Computed values

Q: What does DFT (PBEsol) give for magnesium gallium selenide in P$\bar{4}$2m (remark: doubtful)?
A: The static permittivity is 10.1.

When unstrained V3Ga (β, Cr3Si type, Pm-3n) is measured, the band gap is 0 eV (a metal, no gap).
Q: What does HISS give for vanadium-gallium in Pm$\bar{3}$n (at the lattice parameters of Nb$_{3}$Ga)?
A: The theoretical band gap is 0.00 eV.